DFT results

| crystal | space group | case | theory | remark | highest zone-center phonon frequency [cm-1] |
|---|---|---|---|---|---|
| In3AlNSb3 | Amm2 | - | r2SCAN | without LO-TO splitting | 447 |
| K2ThCu2S4 | C2/m | at 1.5 GPa | r2SCAN | without LO-TO splitting | 318 |
| orthorhombic GeS | Pnma | +1.5% [010]/[100] shear strain | BEEF-vdW | without LO-TO splitting | 326 |
| ordered Ba0.5Sr0.5F | R-3m | (0001)-plane biaxial strain: +1.5% | PET-MAD-S 1.6 (machine-learned potential) | without LO-TO splitting | 278 |